Calculated properties

| crystal | symmetry | method | result |
|---|---|---|---|
| Rb3ErBi2S6 | C2/m | r2SCAN+rVV10 | d$_{NN}$(Er–S) 2.74 Å; d$_{NN}$(Bi–S) 2.84 Å; d$_{NN}$(Rb–S) 3.27 Å |
| C$_{4}$H$_{12}$F$_{6}$N$_{2}$Si | C2/c | r2SCAN+rVV10 | d$_{NN}$(N–H) 1.03 Å; d$_{NN}$(H–C) 1.09 Å; d$_{NN}$(Si–F) 1.69 Å |
| Ag1 O2 Po1 Rb5 | P4/mmm | r2SCAN+rVV10 | electron occupation of the 2p subshell per oxygen atom 5.3; oxygen 2p band centre (filled states only, valence band top at zero) -1.31 eV |
| Al2 Au8 Pd1 | C2/m | r²SCAN | interband contribution to ε$_{2}$ at 0.5 eV 90; interband contribution to ε$_{2}$ at 0.75 eV 58; interband contribution to ε$_{2}$ at 1 eV 31; interband contribution to ε$_{2}$ at 1.25 eV 18; interband contribution to ε$_{2}$ at 1.5 eV 13; interband contribution to ε$_{2}$ at 2 eV 11 |